Calculated properties

amorphous In-Ga oxide (In:Ga = 3:1), In atom (bonded to 5 O; to 6 O without the defect; 3.32 Å from the defect) at interstitial H (charge -1; as a hydroxyl; nearest metals Ga at 2.3 Å, In at 2.6 Å, In at 2.8 Å, Ga at 3.0 Å and In at 3.3 Å)
functional: LAK on r2SCAN geometries
remark: such values missed their lab check, which had only other elements; a learned potential made the glass; the structure isn't a minimum in HSE06; it may ionize in a larger cell; metals trap two of the electrons, and in HSE06 such forms are almost never as stable as charge +1; includes a lasting rearrangement of the glass
C_Q(¹¹⁵In): 292 MHz

α-Al2O3 (space group R-3c), Hg on Al's site, charge 0, spin 1/2, about C1 symmetry, nucleus: O with 3 Al at 1.80 to 1.92 Å and 1 Hg at 2.09 Å, 2.83 Å from the atom with the most spin
functional: DD-PBE0 on HSE06 geometries
a_iso(¹⁷O): -2.61 MHz
electron–nuclear dipolar coupling constant T for ¹⁷O (A∥ = A_iso + 2T): -7.02 MHz
¹⁷O quadrupole coupling constant: 2.50 MHz
spin-up minus spin-down electron count in the atom's Voronoi cell: 0.034 electrons

CaF2 (space group Fm-3m), interstitial H, net spin 1 μB at charge 0 and 0 μB at charge -1
functional: HISS
remark: one charge is never the lowest (negative U); this method missed its lab check
acceptor ionization energy (-1/0): 6.62 eV
(-1/0) acceptor level below the conduction band: 3.98 eV

polar orthorhombic (Pca21) Hf0.5Zr0.5O2 with Sc on 12.5% of the cation sites and W on 6.25% of the cation sites, stress-free, one quasi-random Hf13Zr13Sc4W2O64 cell, single domain, axis 1 the long one and 3 along the polarization as counted from fluorite
functional: r2SCAN+rVV10
remark: not checked against measurements
piezoelectric strain coefficient d33: -2.6 pm/V
piezoelectric strain coefficient d31: -5.2 pm/V
piezoelectric strain coefficient d32: -2.5 pm/V
piezoelectric strain coefficient d15: -4.9 pm/V
piezoelectric strain coefficient d24: 7.0 pm/V
d33,f of a substrate-clamped film along the c axis: -4.71 pm/V

iridium (Ir) (space group Fm3̄m), (111) cleavage through a layer of substitutional Au on Ir sites, Au coverage 3.91 atoms nm⁻² or 1 per 4 primitive 1×1 cells, no net cell charge, cleavage through a 2.22 Å interlayer gap
functional: r2SCAN+rVV10 on r2SCAN geometries
remark: not checked against measurements
change in rigid work of separation per Au atom relative to the pure crystal: -1.18 eV
peak cohesive stress in unrelaxed cleavage, approximated by the stress at r2SCAN's peak-stress opening: 38.4 GPa
relative change in maximum cleavage stress with respect to the pristine crystal, estimated at the separation where the r²SCAN traction peaks: -14.8 %

W(C₆H₆)₂ on Si-terminated tetragonal WSi₂(112)
functional: detailed balance with unit sticking on optB88-vdW//rev-vdW-DF2
remark: the same calculation in rev-vdW-DF2 missed its lab check on binding energies
log10 of the thermal desorption rate constant k_des in s⁻¹ at 200 °C: 4.2

NH₂ adsorbed on the bare (111) surface of Ge in a (2×2) adatom plus rest-atom reconstruction, coverage 0.60 per nm², reacted: its N on 2 Ge, inserted into a surface bond, and in the surface 1 Ge-Ge bond opened
functional: RPBE-D3//r2SCAN+rVV10
remark: the same calculation in r2SCAN+rVV10 missed its lab check; other products may be lower
energy change on reactive adsorption of the gas-phase molecule (negative if exothermic): -2.71 eV

S diffusion along the coincidence interface of Mo(110) with Ti-terminated TiN(111), matched at 14:13 surface cells, rotated by 0.8°, TiN strained by 0.2% and -2.7%
functional: RPBE
remark: the same calculation in r2SCAN missed its lab check; an idealized interface
activation energy for diffusion along [1̄11] (including any defect formation energy): 2.35 eV
activation energy for diffusion along [11̄2] (including any defect formation energy): 2.35 eV
activation energy in the easiest direction minus the bulk value: -0.39 eV
Qgb − Qv + E_seg (minimum over directions, E_seg < 0 for segregation): -1.68 eV

wurtzite aluminium nitride, vacancy-Zn pair (V_N–Zn_Al), charge +1, spin 1/2, about Cs symmetry, nucleus: Al with 4 N at 1.88 to 1.91 Å, 2.99 Å from the atom with the most spin, mean of 2 alike
functional: r2SCAN on HSE06 geometries
remark: the isotropic part lacks core polarization
²⁷Al Fermi contact coupling A_iso: 6.44 MHz
²⁷Al dipolar hyperfine coupling b (A∥ = a_iso + 2b): 0.52 MHz

theta-tantalum(III) nitride, vacancy-S pair (V_N–S_N), at the energy minimum of the migration path
functional: RPBE
remark: a rival form or path lies close; not checked against measurements
algebraically smallest eigenvalue of Pij, the elastic dipole tensor (positive if the crystal expands): 18.7 eV
second-largest principal component of the elastic dipole tensor (positive if the defect expands the lattice): 19.2 eV
largest principal value of the elastic dipole tensor (positive for lattice expansion): 19.2 eV

clean β-Mo₂N (001) surface, ordered monolayer of the carboxylic acid C5H10O2 (R-COOH → RCOO* + ½ H2, R = butyl), 3.69 molecules/nm², 2 per cell
functional: r2SCAN+rVV10 on rev-vdW-DF2 geometries
remark: not checked against measurements; r2SCAN+rVV10's magnetism here may be an artefact; the uncoated surface has a lower, rebuilt form
reaction energy per molecule relative to the uncoated surface and gas-phase molecules (negative = favorable): -2.93 eV

ditantalum silicide (Ta₂Si) (space group I4/mcm), freestanding 0.45-nm-diameter nanowire oriented along the [100] direction, 6 atoms per unit cell, composition Ta₄Si₂
functional: r2SCAN
remark: this method missed its lab check on elements' work functions
work function: 3.80 eV

Al(dmap)I2 adsorbed on Al-terminated Ni2Al3(10-11), dmap: 1-dimethylamino-2-propoxide
functional: rev-vdW-DF2
remark: some starts fell apart, so it may be short-lived
Al–N bond distance in the adsorbate: 2.07 Å
longest C–N bond in the adsorbed species: 1.50 Å
longest Al–I bond in the adsorbed species: 2.96 Å

gaseous AlH, name: aluminium monohydride
functional: G0W0@ωB97X-D3(BJ)//ωB97X-D3(BJ)
remark: not checked against measurements
IE of occupied level 2, numbered from the top with degenerate levels merged: 13.1 eV

amorphous Ga-Zn-O with Ga:Zn = 2:1, O atom (bonded to 2 Ga and 1 Zn at 1.85 to 1.90 Å) (the lower in coupling of 2 such), non-defective cell, melt-quench realization 3
functional: LAK on r2SCAN geometries
remark: such values missed their lab check; a learned potential made the glass
¹⁷O C_Q: 3.26 MHz

reaction Mo(CH2CHCH2)Cp(CO)2* → Mo(CH2CHCH2)(CO)2* + (Cp)* on Mo(110) precovered with 1.1 (Cp) per nm², periodic surface cell of 1.75 square nanometres
functional: RPBE//rev-vdW-DF2
remark: the saddle has no imaginary mode on a rigid slab; a lower path may have been missed; DFT didn't follow the whole path
saddle-point energy with respect to the gaseous reactant: 0.25 eV